A 2D sheet of trigonal MoSeS (space group P-3m1, #164) (1 layer) was studied in rSCAN (remark: doubtful), where its E_vac − E_CBM equals 3.76 eV.